Computed values

A neutral C monovacancy in trigonal Ge3C (P3m1, No. 156) (36-atom cell, Ge-rich) was studied in LDA, where its defect formation enthalpy ΔH_f equals -1.0 eV.